Q: What does r2SCAN+rVV10 give for an isolated Sb adatom at the A-type step (square microfacet) of Hf(0001) (remark: this method missed its lab check on barriers; the slab's magnetism may be an artefact)?
A: The interlayer hopping barrier Ea, upper step edge → lower terrace is 0.869 eV.

Q: What does DFT (PBEsol) give for a single Os adatom at an A step (with a square microfacet) of Os(0001) (remark: the same calculation in r2SCAN+rVV10 missed its lab check on barriers)?
A: The interlayer hopping barrier Ea, upper step edge → lower terrace is 1.172 eV and the saddle-point energy for hopping down the step relative to the terrace-diffusion saddle point is -0.014 eV.